Calculations on an O atom (bonded to 1 In and 3 Zn; 3.44 Å from the defect) at an O vacancy (charge +2; the missing O was bonded to 3 In; nearest metals In at 2.0 Å, In at 2.3 Å, Zn at 3.3 Å, In at 3.3 Å and In at 3.6 Å) in amorphous In-Zn-O with In:Zn = 2:1 with r2SCAN (remark: such values missed their lab check; a learned potential made the glass; the structure isn't a minimum in HSE06; includes a lasting rearrangement of the glass) yield a C_Q(¹⁷O) of -2.89 MHz and an electric field gradient asymmetry parameter of 0.63.